Computed values

We ran r2SCAN ΔSCF on r2SCAN+rVV10 geometries on an N atom (in C12H35HfN4; bonded to 2 C and Hf) of reacted Hf(NEtMe)4 (turned into C12H35HfN4 (with H3 from the slab, on O)) on (111) surface of TiN with a full oxygen overlayer where the next nitrogen layer would lie and hydrogen on every third oxygen atom (at a coverage of 0.62/nm²) (remark: not checked against measurements; an idealized termination; other products may be lower; the hole is probably overscreened in this small cell; a charge-transfer final state, so the main line may lie higher) and found that its core-level N 1s binding-energy shift (relative to N bonded to 2 C and Hf in gaseous Hf(NEtMe)4, after adding the adsorbate-free surface's work function) is 0.31 eV and its final-state (screening) part of the N 1s shift (relative to N bonded to 2 C and Hf in gaseous Hf(NEtMe)4, after adding the adsorbate-free surface's work function) is -1.33 eV. When an N atom (bonded to 1 N at 1.49 Å, 2 Si at 1.81 to 1.88 Å and 1 Al at 1.97 Å; bonded to the added Al; 2.7 Å into the amorphous Si3N4 from the interface) at a Si dangling bond (backed by three N) with Al in place of the Si (charge +2; 1.4 Å into the amorphous Si3N4 from the interface) in a stack of SiO<sub>2</sub> over Si<sub>3</sub>N<sub>4</sub> is calculated with PBEsol ΔSCF on HSE06 geometries (remark: atoms' shifts narrowly missed their lab check; one small model of the interface; atoms move off their sites), the N 1s binding energy shift relative to the average inside the defect-free amorphous Si<sub>3</sub>N<sub>4</sub> is 3.52 eV, the initial-state component of the N 1s binding-energy shift, referenced to the average peak position inside the pristine a-Si<sub>3</sub>N<sub>4</sub> is 3.62 eV and the N 1s binding energy shift arising from final-state effects, relative to the average line inside the amorphous Si<sub>3</sub>N<sub>4</sub> in the absence of the defect is -0.10 eV.